Calculations on a Ca-on-Si substitution (CaSi) in 4H-silicon carbide (on the 2a site with 4 C neighbours at a mean 1.88 Å) with r²SCAN yield a Bader charge on Ca for defect charge state q = +1 of 1.38 e, a Bader charge on Ca for defect charge state q = 0 of 1.35 e, a Bader charge on Ca for defect charge state q = -1 of 1.34 e and a Bader charge on Ca for defect charge state q = -2 of 1.34 e.